## In_Zr in a-Ni50Zr50, site average
r²SCAN results
remark: this method missed its lab check; a learned potential made the glass; only 2 sites gave a value; sites were chosen for an easy hop of the host's atom
vacancy-assisted diffusion activation energy measured from the Zr self-diffusion value (difference of migration barriers, less the binding to the vacancy): 0.08 eV

## Ag_Zr in a-Ni50Zr50, site average
PBEsol on r2SCAN geometries results
remark: the same calculation in r2SCAN missed its lab check; a learned potential made the glass; only 1 site gave a value; sites were chosen for an easy hop of the host's atom
vacancy-assisted diffusion activation energy measured from the Zr self-diffusion value (difference of migration barriers, less the binding to the vacancy): 0.33 eV